DFT results

Q: What does ωB97M-V/SMD//B3LYP-D4 give for Si(SiH3)3-Cl + HF2⁻ (Si-Cl cleavage in water, cluster model of halogen-etched Si) (with 1 more explicit water and 1 M etchant, adduct-forming associative path) (remark: this method missed its lab check; with so few waters the separated reactants lie too high, so the etchant seems too reactive)?
A: The Gibbs energy of the reactant complex relative to the separated reactants (25 °C) is 13.2 kJ/mol, the Gibbs energy of the first transition state relative to the separated reactants (Si-F forms, 25 °C) is 15.2 kJ/mol, the Gibbs energy of the intermediate relative to the separated reactants (adduct, 25 °C) is -13.6 kJ/mol and the Gibbs energy of the product complex relative to the separated reactants (25 °C) is -22.8 kJ/mol.

Q: What does RPBE on r²SCAN+rVV10 geometries give for single Hf atom on freestanding monolayer 1H-MoSe2 with an O_Se substitutional defect in the upper face (remark: not checked against measurements; the highest hop lies on one face, not in the crossing; leaving the opening costs more; at its deepest site the atom has taken the place of one Mo, which it pushed off; a lower state that displaces an atom of the sheet isn't counted)?
A: The barrier to pass through the sheet from its deepest site is 1.94 eV.

Task: estimate the B3LYP-D4/C-PCM result for the second saddle point along the reaction coordinate for Si–O cleavage by HF2⁻ in water (SiO2 modeled as a SiF3-OSi(OH)3 cluster) (4 further explicit waters, etchant at 1 mol/L, associative path; at this point: Si-F forms and H transfer).
Answer: Si-O distance (bond to the leaving group) 1.683 Å, magnitude of the imaginary frequency 118 cm-1, Si-F distance (forming bond) 2.584 Å and angle between the forming bond and the bond to the leaving group 80 degrees

Task: estimate the rev-vdW-DF2 result for the reaction CH3* → CH2* + H* on Rh(211) precovered with 7.5 CH3 per nm² (1.07 nm² cell) (remark: this method missed its lab check on clean surfaces' barriers; an adsorbed state may be short-lived; the layer rearranges into a higher form than its reference, and a lower one may exist).
Answer: reverse activation barrier from the separately adsorbed products 0.61 eV

Task: estimate the r²SCAN molecular dynamics result for the recoil ejection of HF from the surface of rearranged form of amorphous HfO2 with F, then modified (added HF: 5.0 per nm²) (HF launched as a whole with 1.587 eV along the outward normal, its F having 1 bond to surface Hf and lying 2.49 Å below the outermost atom, 1.19 nm² surface cell, T = 0 K, single trajectory) (remark: may be off, as the trajectory didn't conserve energy well; a learned potential made the glass).
Answer: gain in potential energy (at 13.3 fs) 0.23 eV, gain in potential energy (at 28.3 fs) 0.49 eV, gain in potential energy (at 46.3 fs) 0.70 eV, gain in potential energy (at 64.3 fs) 0.82 eV, gain in potential energy (at 85.3 fs) 0.87 eV and gain in potential energy (at 109.3 fs) 0.90 eV

Q: What does r²SCAN give for the O_P–Si_Ga center in zinc-blende gallium monophosphide (charge 0, Cs symmetry, local vibrational mode: the 4th highest of 6, in a phonon gap) (remark: its lab check passed, but had no case like this)?
A: The isotope shift of the harmonic wavenumber (¹⁸O in place of ¹⁶O at the defect's O) is -3.7 cm-1 and the isotope shift of the harmonic wavenumber (³⁰Si in place of ²⁸Si at the defect's Si) is -0.6 cm-1.

Q: What does r²SCAN+rVV10 give for the reaction Si-O + NH3 → Si-NH2 + H-O of one molecule with one Si-O bond in a-Hf2Si2O5N2 (at a representative 1.59 Å Si–O bond, attacked Si coordinated by 4 O, leaving O by 1 Si and 1 Hf, Si–O–Hf angle 129°) (remark: a learned potential made the glass; the highest of 2 saddles; a higher saddle may lie on the way)?
A: The zero-point correction to the transition-state energy (relative to the free gas and the empty glass) is 0.04 eV.

Task: estimate the r²SCAN with semicore states result for a Zn atom (bonded to 4 O at 1.91 to 1.95 Å) in amorphous In-Zn oxide (In:Zn = 1:2) (defect-free, quenched sample 5) (remark: such values missed their lab check; a learned potential made the glass).
Answer: quadrupole coupling C_Q of ⁶⁷Zn 12.2 MHz

Task: estimate the r²SCAN-D4/SMD//B3LYP-D4 result for the Si–N scission of a water-solvated silicon nitride cluster (Si(NHSiH3)2(NH2)-NH2) by HF in combination with the H3O⁺ cation (associative mechanism, 3 additional explicit waters, preformed etchant complex at 1 mol/L) (remark: this method missed its lab check; the change with temperature is unreliable; rough, as its top isn't a saddle; ωB97M-V's Si-N barriers are far below those from measured etch rates).
Answer: log10 of the Eyring rate per bond in s⁻¹ (80 °C, 1 mol/L of preassociated etchant) 7.5

Task: estimate the rev-vdW-DF2 result for Zr(CH2)(CH3)Cp2 adsorbed on Al-terminated D023-ZrAl3(110) (remark: this method missed its lab check).
Answer: formation energy (against Zr(s), CH4(g) and H2(g)) 9.67 eV

Task: estimate the r²SCAN molecular dynamics result for one impact of a neutral 50 eV Ar atom on β-Si3N4(0001) (clean, reconstructed surface) (normal incidence, aimed 0.1 Å from the highest atom (N), path passing 0.10 Å from N at the top and 1.47 Å from Si 0.6 Å below the top, slab at 0 K, at peak force on the projectile) (remark: one trajectory, not a mean).
Answer: force on the projectile 39.9 eV/Å, distance from the projectile to the nearest N atom 1.27 Å and kinetic energy of the projectile 20.83 eV

Q: What does HSE06 ΔSCF on r²SCAN geometries give for Be on Al's site next to Ga on Al's site in wurtzite AlN (P63mc) (charge -1, atom: Ga with 4 N at 1.93 to 1.97 Å, part of the defect) (remark: such values missed their lab check, which had only other elements)?
A: The core-level Ga 2p binding-energy shift (relative to Ga on Al's site at charge 0) is -0.59 eV.